Computed values

Calculations on single-layer NbOI₂ with the NbOI₂ structure (ε_chain = +4%, other axis fixed, relaxed from a polar start) with DFT-LDA (remark: not checked against measurements) yield a lattice constant along the metal–oxygen chains of 3.987 Å, a lattice constant along the halide-bridged axis of 7.402 Å, a thickness measured from the bottom atomic plane to the top atomic plane of 4.50 Å, a metal-metal distance alternation across the halogen bridges, long minus short of 1.215 Å, a 2D polarization (in-plane) of 182 pC/m and a metal-ion effective charge averaged over its polar off-centering of 8.9 e.